We ran r²SCAN on the nitrogen–vacancy complex ($\mathrm{N_{O}}$–$\mathrm{V_{In}}$) in cubic In$_{2}$O$_{3}$ (C1-symmetric defect with net charge 0) and found that its bond length N-O (at the defect) is 1.246 Å and its net spin moment is 2 μB.